First-principles data

compound & case & functional & remark & height of Ru relative to the top atomic plane of the clean surface [Å] & Ru offset from the lattice site [Å] & Ru–Si nearest-neighbour distance [Å] & Ru Bader charge [e] & max. host atom displacement [Å] \\
\hline
single Ru-for-Ti substitution 1.3 Å deep in the Si-terminated C49-TiSi$_{2}$(021) slab & axes a < c < b & rev-vdW-DF2 & the real surface would probably be partly covered by its own adatoms & -1.57 & 0.33 & 2.39 & -0.74 & 0.32 \\